[DFT-HSE06] PS3F (space group No. 7): theoretical minimum vertical gap between the valence and conduction bands = 3.23 eV, theoretical Eg^SOC = 3.14 eV
[r2SCAN+rVV10] Ti2Se3S (space group Pm): elastic constant C46 = -4.0 GPa
[r2SCAN+rVV10] monoclinic thallium thiogallate (space group No. 15): 6s-projected electron count per Tl site in the occupied bands = 1.9, normalized first moment of the occupied Tl 6s projected density of states about the VBM = -4.25 eV, 6p-projected electron count per Tl site in the occupied bands = 0.8, 4s-projected electron count per Ga site in the occupied bands = 0.9, normalized first moment of the occupied Ga 4s projected density of states about the VBM = -7.77 eV, 4p-projected electron count per Ga site in the occupied bands = 1.7
[DFT-r2SCAN] Y3Ru4Ge13 (space group No. 223): N_4d(EF) of Y in states/(eV·Y atom) = 0.29, N_4d(EF) of Ru in states/(eV·Ru atom) = 0.38, N_4s(EF) of Ge in states/(eV·Ge atom) = 0.029, N_4p(EF) of Ge in states/(eV·Ge atom) = 0.24
[DFT-r2SCAN] Au7As (space group Fm-3m): formation energy per atom = 0.12 eV atom⁻¹
[DFT-r2SCAN] Ce4ZrO10 (space group No. 166): 2p-projected electron count per O site in the occupied bands = 4.7, normalized first moment of the occupied O 2p projected density of states about the VBM = -1.86 eV
[r2SCAN+U] LaAgCu2F8 (space group No. 82): depth of the opposite-spin VBM below the overall VBM = 0.02 eV, onset of opposite-spin states above the bottom of the conduction band = 1.74 eV
[DFT-r2SCAN] Gd4Hf3O12 (space group P-1): hole eff. mass (27° from [110]) = 10 m_0, hole eff. mass (5° from [101]) = 13 m_0, hole effective mass at 23° from the normal to the ac plane = 22 m_0
[DFT-r2SCAN] cobalt mercury tetraselenocyanate (space group No. 82): net spin moment = 0.21 Bohr magnetons per atom
[DFT-r2SCAN] La2PtGe (space group No. 11): 4s-projected electron count per Ge site in the occupied bands = 1.4, centroid of the occupied Ge 4s PDOS (EF = 0) = -8.08 eV, 4p-projected electron count per Ge site in the occupied bands = 3.0, centroid of the occupied Ge 4p PDOS (EF = 0) = -1.78 eV
[DFT-r2SCAN] Y3Co2Ga4 (space group No. 12): free-carrier plasma frequency = 1.87 eV, Fermi velocity vF (rms) = 2.21 ×10⁵ m/s, ρ·λ = 34.0 ×10⁻¹⁶ Ω m², minimum plasma frequency = 1.50 eV, largest principal value of ωp = 2.07 eV, resistivity × MFP along the best axis = 29.1 ×10⁻¹⁶ Ω m²
[DFT-r2SCAN] Ca4Pt2Zn3 (space group No. 12): imaginary dielectric function ε2 (interband only) at 3 eV = 4.7, imaginary dielectric function ε2 (interband only) at 5 eV = 4.6